First-principles data

Q: What does r2SCAN+rVV10 give for the (01-14) surface of Ca2MgSn3Te6 (space group P-3m1)?
A: The surface energy is 0.4 J/m2.

Q: What does DFT-r2SCAN give for YAg4SnSb2Te8(011) (space group #12)?
A: The surface energy is 0.3 J/m2.

Task: estimate the DFT-r2SCAN result for FeCoB8 (space group P2/m).
Answer: net magnetic moment μ 0.2 μB per atom

Task: estimate the DFT-r2SCAN result for Ca3IrN (space group #63).
Answer: cell volume per atom 20 Å³/atom